First-principles data

We ran r2SCAN meta-GGA on HfSc₅Ru₈In₂ (P2/m) and found that its energy of formation is -0.52 eV per atom. When Sc₃Cu₄Si₄ (Immm) is calculated with r2SCAN meta-GGA, the volume is 15.0 Å³ per atom. When ordered Sn₀.₅Ge₀.₅Se (R-3m) is calculated with PET-OMAD-S (machine-learned potential), the volume is 23.8 Å³ per atom. We ran r2SCAN-L on Zn₃CdHfO₆ (R3m) and found that its density of states within about 0.4 eV of the Fermi level is 0.271 states/eV per atom.